Simulation summary

Q: What does r2SCAN meta-GGA give for an O atom (bonded to 4 Zn; 3.11 Å from the defect) at interstitial H (charge -1; as a hydroxyl; nearest metals Zn at 2.2 Å, Zn at 2.4 Å, Zn at 2.5 Å, Zn at 2.6 Å and Zn at 2.7 Å) in amorphous gallium zinc oxide with an atomic Ga:Zn ratio of 1:2 (remark: not checked against measurements; a learned potential made the glass; metals trap two of the electrons, and in HSE06 such forms are almost never as stable as charge +1; includes a lasting rearrangement of the glass; without the cell's charged background, about 0.2 eV higher per unit of positive charge; with the core hole its sign may differ)?
A: The O 1s binding energy shift without final-state effects, relative to the O average in the defect-free film is 0.19 eV and the initial-state ΔBE(O 1s) vs. the same atom without the defect is 0.16 eV.

Task: estimate the r2SCAN meta-GGA result for an O atom (bonded to 2 Ga and 1 Zn; 3.12 Å from the defect) at an O vacancy holding two H (charge 0; as two H on metals; the missing O was bonded to 1 In, 2 Ga and 1 Zn; nearest metals Ga at 2.0 Å, Ga at 2.2 Å, In at 2.3 Å, Zn at 2.8 Å and Ga at 3.4 Å) in amorphous InGaZnO_x (In/Ga/Zn molar ratio 2/3/1) (remark: not checked against measurements; a learned potential made the glass; with the core hole its sign may differ).
Answer: O 1s binding energy shift without final-state effects, relative to the O average in the defect-free film 0.07 eV and initial-state ΔBE(O 1s) vs. the same atom without the defect 0.16 eV

Q: What does r2SCAN meta-GGA give for an O atom (bonded to 2 Ga and 1 Zn; 1.67 Å from the defect) at interstitial H (charge -1; as a hydroxyl; nearest metals Ga at 2.4 Å, Ga at 2.6 Å, Zn at 2.6 Å, Ga at 2.7 Å and Zn at 2.9 Å) in amorphous gallium zinc oxide with an atomic Ga:Zn ratio of 5:1 (remark: not checked against measurements; a learned potential made the glass; metals trap two of the electrons; includes a lasting rearrangement of the glass; without the cell's charged background, about 0.2 eV higher per unit of positive charge; with the core hole its sign may differ)?
A: The O 1s binding energy shift without final-state effects, relative to the O average in the defect-free film is 0.01 eV and the initial-state ΔBE(O 1s) vs. the same atom without the defect is 0.44 eV.

Task: estimate the r2SCAN meta-GGA result for an O atom (bonded to 1 In and 2 Ga; 3.10 Å from the defect) at interstitial H (charge +1; as a hydroxyl; nearest metals Ga at 2.4 Å, Ga at 2.5 Å, In at 2.5 Å, Ga at 2.6 Å and In at 2.8 Å) in amorphous In-Ga oxide (In:Ga = 1:2) (remark: not checked against measurements; a learned potential made the glass; without the cell's charged background, about 0.2 eV higher per unit of positive charge; with the core hole its sign may differ).
Answer: O 1s binding energy shift without final-state effects, relative to the O average in the defect-free film -0.18 eV and initial-state ΔBE(O 1s) vs. the same atom without the defect 0.03 eV

Q: What does r2SCAN meta-GGA give for an O atom (bonded to 3 Ga; 3.57 Å from the defect) at an O vacancy holding one H (charge -1; as H on metal; the missing O was bonded to 3 Ga; nearest metals Ga at 1.9 Å, Ga at 2.0 Å, Ga at 2.2 Å, Ga at 3.0 Å and Ga at 3.2 Å) in amorphous Ga2O3 (remark: not checked against measurements; a learned potential made the glass; metals trap two of the electrons; without the cell's charged background, about 0.2 eV higher per unit of positive charge; with the core hole its sign may differ)?
A: The O 1s binding energy shift without final-state effects, relative to the O average in the defect-free film is 0.05 eV and the initial-state ΔBE(O 1s) vs. the same atom without the defect is -0.03 eV.

Q: What does r2SCAN meta-GGA give for an O atom (bonded to 2 In and 2 Ga; to 1 In and 2 Ga without the defect; 2.85 Å from the defect) at an O vacancy (charge +2; the missing O was bonded to 4 In; nearest metals In at 2.1 Å, In at 2.2 Å, In at 2.4 Å, In at 2.7 Å and In at 3.2 Å) in amorphous indium gallium oxide with an atomic In:Ga ratio of 2:1 (remark: not checked against measurements; a learned potential made the glass; without the cell's charged background, about 0.2 eV higher per unit of positive charge; with the core hole its sign may differ)?
A: The O 1s binding energy shift without final-state effects, relative to the O average in the defect-free film is 0.51 eV and the initial-state ΔBE(O 1s) vs. the same atom without the defect is 0.58 eV.

Task: estimate the r2SCAN meta-GGA result for an O atom (bonded to 2 In and 1 Zn; 3.80 Å from the defect) at an O vacancy (charge 0; the missing O was bonded to 2 In and 2 Zn; nearest metals Zn at 1.4 Å, In at 1.8 Å, Zn at 2.3 Å, In at 3.1 Å and Zn at 3.2 Å) in amorphous In-Ga-Zn oxide (In:Ga:Zn = 1:3:2) (remark: not checked against measurements; a learned potential made the glass; with the core hole its sign may differ).
Answer: O 1s binding energy shift without final-state effects, relative to the O average in the defect-free film -0.07 eV and initial-state ΔBE(O 1s) vs. the same atom without the defect 0.27 eV

Task: estimate the r2SCAN meta-GGA result for an O atom (bonded to 3 In and 1 Ga; 2.40 Å from the defect) at an O vacancy (charge 0; the missing O was bonded to 2 In, 1 Ga and 1 Zn; nearest metals Ga at 1.5 Å, In at 2.1 Å, In at 2.6 Å, Zn at 2.9 Å and Zn at 3.0 Å) in amorphous In-Ga-Zn oxide (In:Ga:Zn = 3:2:1) (remark: not checked against measurements; a learned potential made the glass; with the core hole its sign may differ).
Answer: O 1s binding energy shift without final-state effects, relative to the O average in the defect-free film 0.67 eV and initial-state ΔBE(O 1s) vs. the same atom without the defect 0.36 eV

Q: What does r2SCAN meta-GGA give for an O atom (bonded to 1 In, 2 Ga and 1 Zn; 2.44 Å from the defect) at an O vacancy holding one H (charge -1; as H on metal; the missing O was bonded to 1 In, 2 Ga and 1 Zn; nearest metals Ga at 1.7 Å, Zn at 2.1 Å, In at 2.3 Å, Ga at 2.6 Å and Ga at 3.4 Å) in amorphous InGaZnO_x (In/Ga/Zn molar ratio 1/4/1) (remark: not checked against measurements; a learned potential made the glass; metals trap two of the electrons, and in HSE06 such forms are almost never as stable as charge +1; includes a lasting rearrangement of the glass; without the cell's charged background, about 0.2 eV higher per unit of positive charge; with the core hole its sign may differ)?
A: The O 1s binding energy shift without final-state effects, relative to the O average in the defect-free film is 0.63 eV and the initial-state ΔBE(O 1s) vs. the same atom without the defect is 0.16 eV.

Task: estimate the r2SCAN meta-GGA result for an O atom (bonded to 4 In; 2.79 Å from the defect) at an O vacancy with one H 2.5 Å away (charge -1; as H on metal; the missing O was bonded to 3 In; the metals nearest to the vacant site are In at 1.7 Å, In at 2.0 Å, In at 2.5 Å, In at 3.3 Å and In at 4.0 Å) in amorphous In2O3 (remark: not checked against measurements; a learned potential made the glass; it may ionize in a larger cell; metals trap two of the electrons, and in HSE06 such forms are almost never as stable as charge +1; without the cell's charged background, about 0.2 eV higher per unit of positive charge; with the core hole its sign may differ).
Answer: O 1s binding energy shift without final-state effects, relative to the O average in the defect-free film -0.10 eV and initial-state ΔBE(O 1s) vs. the same atom without the defect 0.04 eV

Q: What does r2SCAN meta-GGA give for an O atom (bonded to 3 Ga; 3.52 Å from the defect) at an O vacancy holding two H (charge +2; as one H on metal and a hydroxyl; the missing O was bonded to 3 Ga; nearest metals Ga at 1.9 Å, Ga at 1.9 Å, Ga at 3.1 Å, Ga at 3.8 Å and Ga at 3.9 Å) in amorphous indium gallium oxide with an atomic In:Ga ratio of 1:5 (remark: not checked against measurements; a learned potential made the glass; without the cell's charged background, about 0.2 eV higher per unit of positive charge; with the core hole its sign may differ)?
A: The O 1s binding energy shift without final-state effects, relative to the O average in the defect-free film is 0.26 eV and the initial-state ΔBE(O 1s) vs. the same atom without the defect is 0.16 eV.

Task: estimate the r2SCAN meta-GGA result for an O atom (bonded to 3 In; to 4 In without the defect; 1.80 Å from the defect) at interstitial H (charge -1; as a hydroxyl; nearest metals In at 2.6 Å, In at 2.6 Å, In at 2.8 Å, In at 2.9 Å and Zn at 2.9 Å) in amorphous InGaZnO_x (In/Ga/Zn molar ratio 10/1/1) (remark: not checked against measurements; a learned potential made the glass; metals trap two of the electrons, and in HSE06 such forms are almost never as stable as charge +1; includes a lasting rearrangement of the glass; without the cell's charged background, about 0.2 eV higher per unit of positive charge; with the core hole its sign may differ).
Answer: O 1s binding energy shift without final-state effects, relative to the O average in the defect-free film -0.20 eV and initial-state ΔBE(O 1s) vs. the same atom without the defect -0.41 eV